DFT results

We ran sX-LDA on Be5Hg3S5Se3 in P3m1, No. 156 and found that its calculated electronic band gap is 0.00 eV.